Compound, Case, Theory, Remark, "Ionization energy of occupied level 16, counted from the highest, degenerate levels grouped [eV]", "Ionization energy of occupied level 17, counted from the highest, degenerate levels grouped [eV]", "Ionization energy of occupied level 18, counted from the highest, degenerate levels grouped [eV]", "Ionization energy of occupied level 19, counted from the highest, degenerate levels grouped [eV]", "Ionization energy of occupied level 20, counted from the highest, degenerate levels grouped [eV]"
gaseous PH2(NiPr2), name: (diisopropylamino)phosphine, G0W0@ωB97X-D3(BJ)//ωB97X-D3(BJ), not checked against measurements, 20.5, 22.4, 23.7, 25.0, 28.1